Simulation summary

learned potential, on a structure that it relaxed and DFT didn't predicts that the (01-12) surface of Mg2Ni3P (R-3m) (slab: large) has an adsorption energy of S by a learned potential, on a structure that it relaxed and DFT didn't of -2.86 eV.